the NiSi<sub>2</sub>(111) slab with one Mg atom substituted at the Ni site 0.7 Å below its Si-terminated surface (Mg does not stay on-site when relaxed) was studied in r2SCAN+rVV10 on rescaled rev-vdW-DF2 geometries (remark: the same calculation in rev-vdW-DF2 missed its lab check on pure metals; reference state: metastable, as a structure with a displaced host atom lies lower), where its energy of segregation from the corresponding site 3.8 Å deep to this site (negative if favorable) equals -2.58 eV.
Within harmonic transition-state theory on r2SCAN+rVV10//rev-vdW-DF2, cyclo[CCHCHCHCHCH]_ads → cyclo[CCHCHCCHCH]_ads + H_ads at the tungsten (110) surface (remark: the same calculation in rev-vdW-DF2 missed its lab check on barriers) is found to have a log10(k<sub>f</sub>/s⁻¹) at 200 °C of 5.2, a log10(k<sub>f</sub>/s⁻¹) at 300 °C of 6.6, a log10(k<sub>f</sub>/s⁻¹) at 400 °C of 7.5 and a log10 of the reverse reaction rate per site in s⁻¹ at unit coverages and 300 °C of 3.3.
The reaction O-[C4H12NSi]* + CoCp2 → O-Co(C5H5)* + [C4H12NSi]C5H5 (CoCp2 = bis(cyclopentadienyl)cobalt) at a full inhibitor layer of bis(dimethylamino)dimethylsilane (bound by SiMe2(NMe2)2 + H* → SiC4H12N* + C2H7N; 2.1 per nm²), less one molecule per cell, on amorphous SiO<sub>2</sub> with 4.1 OH/nm² (1.45 nm² periodic slab, gas held at 10 Pa) was studied in transition-state theory on optB88-vdW//r2SCAN+rVV10 (remark: not checked against measurements; from a constrained structure, not a true saddle; one patch of a glass that a learned potential made; the reference layer relaxed to a lower form; the slab has a lower form; with estimated vibrations), where its lg(k/s⁻¹) for the reaction starting from the adsorbed state, 250 °C equals -20.2.
Lu-doped wurtzite AlN with Lu on 41.7% of cation sites (0 GPa, Al<sub>28</sub>Lu<sub>20</sub>N<sub>48</sub> quasirandom supercell, single configuration) was studied in r2SCAN+rVV10 (remark: not checked against measurements), where its lattice constant a equals 3.367 Å and its cell parameter c equals 5.138 Å.
Within r2SCAN-D4/SMD//B3LYP-D4, Zr-N cleavage by aqueous HF<sub>2</sub>⁻ etchant on surface-oxidized Zr nitride (surface cluster model Zr(OH)<sub>3</sub>-NH<sub>2</sub>) (with 3 extra explicit water molecules and 1 M etchant, route where the new group first attaches to the metal) (remark: this method missed its lab check; includes the metal's uptake of water; the metal may hold too few waters) is found to have a G(reactant complex) − G(separated reactants) at 25 °C of -93.7 kJ mol⁻¹, a G<sub>rel</sub> of the 1st TS (forming Zr–F bond, 25 °C, zero at separated reactants) of -64.2 kJ mol⁻¹, a relative free energy ΔG of IM1 at 25 °C (bond still intact, new ligand other than water at the metal centre, separated reactants taken as zero) of -129.2 kJ mol⁻¹, a ΔG‡(TS2) with respect to the separated reactants for Zr–F bond formation at 25 °C of -102.7 kJ mol⁻¹, a Gibbs free energy of the second intermediate (bond intact, new non-water ligand on the metal) relative to the separated reactants at 25 °C of -154.7 kJ mol⁻¹ and a free energy of the third transition state (Zr-N bond breaking) with respect to the isolated reactants at 25 °C of -113.0 kJ mol⁻¹.
the gas-phase dissociative ionization e⁻ + RhCp(CO)(OH2) → RhCp(CO) + H2O⁺ + 2 e⁻ was studied in r2SCAN-D4//ωB97X-D3(BJ) (remark: not checked against measurements; a ground state's spin is unsure), where its thermochemical reaction threshold ΔE(0 K) equals 13.19 eV.
Ge<sub>6</sub>Rh<sub>7</sub>Sc<sub>4</sub> in Im-3m, No. 229 (geometry optimized at the r²SCAN level) was studied in PBEsol + Boltzmann transport with a constant mean free path (remark: the same calculation in r2SCAN missed its lab check), where its 295 K ordinary Hall coeff. (low field, − for electrons, + for holes) equals 5.09 ×10⁻¹⁰ m³/C.
An O atom (bonded to 1 In and 2 Ga; 3.79 Å from the defect) at interstitial H (charge +1; as a hydroxyl; nearest metals Ga at 2.4 Å, In at 2.7 Å, In at 2.8 Å, Ga at 3.1 Å and Ga at 3.3 Å) in amorphous In-Ga mixed oxide with a molar In-to-Ga ratio of 1:1 was studied in r²SCAN (remark: not checked against measurements; a learned potential made the glass; without the cell's charged background, about 0.2 eV higher per unit of positive charge; with the core hole its sign may differ), where its O 1s binding energy shift in the initial-state approximation, relative to the O mean in the pristine film equals 0.30 eV and its initial-state oxygen 1s core-electron binding energy minus that of the same atom without the defect equals 0.12 eV.
Ti(NMe2)4 adsorbed on a free monolayer of h-BN (coverage 0.74 per nm², intact) was studied in r2SCAN+rVV10, where its Bader charge on the adsorbate (net, positive for electron loss) equals 0.00 e and its vacuum level shift ΔE<sub>vac</sub> due to adsorption equals -0.06 eV.
Within r²SCAN, wurtzite GaN with Y on 16.7% of the cation sites ((0001) film at -1% biaxial strain, one quasi-random Ga40Y8N48 cell) (remark: not checked against measurements) is found to have a v<sub>L</sub> along c at constant D of 7.22 km s⁻¹.
The reaction Ge-S + HF → Ge-F + H-S of one molecule with one Ge-S bond in amorphous GeS2 (at one 2.23 Å bond picked as typical, with the attacked Ge bonded to 4 S, and the leaving S to 2 Ge at an angle of 109° to the bond, at the transition state) was studied in r2SCAN+rVV10 (remark: a learned potential made the glass), where its imag. freq. (rest of host fixed) equals 399 cm^-1, its distance between the attacked Ge and the leaving S equals 2.57 Å, its distance from the molecule-derived F to the attacked Ge site equals 2.06 Å, its distance between the attacking molecule's fluorine and the transferring hydrogen equals 1.13 Å and its internuclear distance r from the migrating H to the leaving-group S equals 1.64 Å.
Within r²SCAN, Fd-3m Si_(1−x)Sn_x with x = 0.781% (3.9×10²⁰ substitutional Sn atoms per cm³) (ordered doping, neutral -43m-symmetry centers, lattice parameters constrained to those of the undoped r2SCAN crystal) (remark: not checked against measurements) is found to have a mean nearest-neighbour distance of tin of 2.525 Å, a Sn off-centering distance of 0.00 Å and an average first-nearest-neighbor (1NN) distance at the host site prior to substitution of 2.357 Å.
the gas-phase reaction ZnHI → Zn + HI was studied in transition-state theory on ωB97M(2)//PBE0-D3(BJ) (remark: not checked against measurements), where its log10 of the high-pressure-limit rate constant in s⁻¹ at 200 °C equals -16.7, its log10 of the high-pressure-limit rate constant in s⁻¹ at 300 °C equals -11.3 and its log10 of the high-pressure-limit rate constant in s⁻¹ at 400 °C equals -7.5.
the aqueous cleavage of the B-N bond of B(OH)2-NHBH2 (a cluster model of boron nitride) by water (helped by H3PO4) (3 additional explicit water molecules, 1 M etchant, associative mechanism) was studied in ωB97M-V/SMD//B3LYP-D4 (remark: this method missed its lab check; in ωB97M-V/SMD it lies below a neighboring minimum, so is no barrier from that side), where its free energy of the third transition state (B-N bond breaking) with respect to the isolated reactants at 25 °C equals 56.3 kJ mol⁻¹.
Within rev-vdW-DF2, H<sub>2</sub>O* dissociation to OH* and H* on the PhEt-covered Ru(0001) surface (1.3 PhEt/nm²) (1.59 nm² cell, PhEt: ethylbenzene) (remark: this method missed its lab check on clean surfaces' barriers; the clean surface's cell may differ in width) is found to have a transition-state destabilisation relative to the clean surface, both energies referenced to the gas (positive = less stable) of -0.15 eV.
Within r2SCAN+rVV10, the etch step *Ga + *OH + HF(g) → *Ga-F + H2O(g) (HF turning OH into H2O) on hydroxylated β-Ga2O3(010), with 5.8 terminal OH and 5.8 bridging OH per nm² (periodic slab with a lateral area of 1.37 nm²) (remark: not checked against measurements) is found to have an energy of adsorption before reaction (negative = favourable) of -0.89 eV, a ΣE(isolated products) − ΣE(isolated reactants) of -0.05 eV, a ΔE on going from isolated reactants to isolated products at the preferred site among those tested of -0.42 eV and an energy change on forming the adsorbed products from the separated reactants of -1.25 eV.